First-principles data

Sn₂CGe in P6₃mc (-2.4% (10-10) biaxial strain) was studied in PET-OMat-S (machine-learned potential), where its mean atomic volume equals 22.2 Å^3/atom.
Pb₇SnSe₈ in P4/mmm was studied in HSE, where its calculated lowest direct bandgap equals 0.343 eV.
Experimentally, unstrained GeO2 (rutile, P42/mnm) has a band gap of 4.68 eV. Within HSE, argutite (GeO₂) (+0.8% [001] uniaxial strain) is found to have a calculated lowest direct bandgap of 3.598 eV.
Within GGA-PBEsol, AgHg2InSe4 in I-42m is found to have a mean atomic volume of 28.1 Å^3/atom.